First-principles data

The (0 0 1) surface of orthorhombic Sr3Ga4 (space group Immm, #71) (top layer Sr, then Ga) was studied in r2SCAN, where its surface energy equals 0.4 J m⁻².

The (1 0 1) surface of tetragonal PtCuIn4 (space group P4/mmm, #123) (top layer 2 In, then PtCu) was studied in r2SCAN, where its surface energy equals 0.8 J m⁻².

Within r2SCAN+U, the (0 1 0) surface of monoclinic Bi2NiMnO6 (space group P21/c, #14) (top layer O, then O and Bi) is found to have a surface energy of 1.1 J m⁻².

Within r2SCAN+U, the (10-12) surface of trigonal ScInW2O8 (space group P-3m1, #164) (top layer half a plane of O, then O) is found to have a surface energy of 0.5 J m⁻².

Within r2SCAN+rVV10, the (1 1 -1) surface of monoclinic Cu(OH)F (space group P21/c, #14) (top layer F, then Cu) is found to have a surface energy of 0.7 J m⁻².

The (0 0 1) surface of tetragonal Bi3O2S3 (space group I4/mmm, #139) (top layer S, then Bi) was studied in r2SCAN+rVV10, where its surface energy equals 0.3 J m⁻².

The (1 2 1) surface of olivine-type Mg2SiS4 (space group Pnma, #62) (top layer S, then 2 S) was studied in r2SCAN, where its surface energy equals 0.6 J m⁻².

Within r2SCAN, the (1 0 0) surface of orthorhombic YRuO3 (space group Pnma, #62) (top layer 2 O, then Y) is found to have a surface energy of 1.5 J m⁻².

The (1 0 1) surface of tetragonal MgHg2 (space group I4/mmm, #139) (top layer Hg, then Mg) was studied in r2SCAN, where its surface energy equals 0.6 J m⁻².

Within r2SCAN, the (1 1 0) surface of red lead (Pb3O4) (top layer Pb, then O) is found to have a surface energy of 0.3 J m⁻².

Within r2SCAN+rVV10, the (3 1 0) surface of orthorhombic MgCd2Se2S (space group Cmc21, #36) (top layer CdSe, then MgCdSeS) is found to have a surface energy of 0.5 J m⁻².

Within r2SCAN+rVV10, the (1 -1 1) surface of triclinic C3H9AsN6O4 (space group P-1, #2) (top layer H, then O) is found to have a surface energy of 0.2 J m⁻².

The (01-12) surface of rhombohedral ordered In0.5Ga0.5O (space group R-3m, #166) (top layer O, then InGa) was studied in r2SCAN, where its surface energy equals 1.1 J m⁻².

Within r2SCAN, the (110) surface of Ta3N5 (space group Cmcm) (ending in 2 N over N) is found to have a surface energy of 1.3 J m⁻².

Within r2SCAN, the (2 1 0) surface of rock-salt NaCl (top layer half a plane of NaCl, then NaCl) is found to have a surface energy of 0.3 J m⁻². When NaCl (Fm-3m) is measured, the surface energy is 0.3 J/m² (experimental).

Within r2SCAN, the (1 0 0) surface of orthorhombic Sr2WO5 (space group Pnma, #62) (top layer 2 O, then Sr (out of SrW), O, W (out of SrW) and O) is found to have a surface energy of 0.7 J m⁻².